Computed values

r2SCAN gives tetragonal VAgZn2 (P4/mmm) an E_f of -0.06 eV per atom.